First-principles data

| Crystal | System | Method | Remark | Activation barrier relative to the adsorbed state [eV] |
|---|---|---|---|---|
| amorphous SiO2 with 4.1 OH per nm² | reaction O-H* + Mo(C6H6)2 → O-Mo(C6H6)(C6H6·H)* at a full inhibitor layer of acetic acid (bound by AcOH + OH* → C2H3O2* + H2O; 3.4 per nm²), less one molecule per cell,, 1.45 nm² cell | optB88-vdW//r²SCAN+rVV10 | not checked against measurements; an unconfirmed saddle; one patch of a glass that a learned potential made; the slab has a lower form | 1.59 |